Calculated properties

formula; symmetry; case; theory; result
ScSeTe; Cmcm, No. 63; (021) face, outermost layer Se, subsurface Te; r2SCAN+rVV10; outer atoms move out from slab middle (Se) -0.11 Å
CGeV3; Cmcm, No. 63; (010) face, outermost layer Ge, subsurface 2 V; r²SCAN; outer atoms move out from slab middle (Ge) -0.02 Å
AuBaScTe3; P21/m, No. 11; (100) face, outermost layer Au, subsurface Te; r2SCAN+rVV10; outer atoms move out from slab middle (Au) -0.77 Å
AgF3Mg; R-3c, No. 167; (10-14) face, outermost layer F, subsurface AgMgF; r²SCAN; outer atoms move out from slab middle (F) -0.27 Å
R-niobia; C2/m, No. 12; (001) face, outermost layer O, subsurface Nb; r²SCAN; outer atoms move out from slab middle (O) 0.13 Å
Ba3O9Ta2V; P-3m1, No. 164; (01-12) face, outermost layer half a plane of O, subsurface BaTaO; r2SCAN+U; outer atoms move out from slab middle (O) 0.40 Å
VMnAs; P4/nmm; (110) surface, ending in half a plane of V over MnAs; r²SCAN; outer atoms move out from slab middle (V) -0.12 Å
CGaTi2 MAX phase; P63/mmc, No. 194; (10-11) face, outermost layer half a plane of C, subsurface Ga; r²SCAN; outer atoms move out from slab middle (C) -0.27 Å
dialuminum triselenide; Cc, No. 9; (010) face, outermost layer Al, subsurface AlSe3; r²SCAN; outer atoms move out from slab middle (Al) -0.38 Å
CdI2-type hafnium(IV) sulfide; -; (0001) face, outermost layer S, subsurface Hf; r2SCAN+rVV10; outer atoms move out from slab middle (S) 0.00 Å
Mg2Pt; I4/mcm; (101) surface, ending in Mg over Pt; r²SCAN; outer atoms move out from slab middle (Mg) -0.01 Å
titanium trialuminide; I4/mmm, No. 139; (118) face, outermost layer TiAl3, subsurface TiAl3; r²SCAN; outer atoms move out from slab middle (Ti) -0.09 Å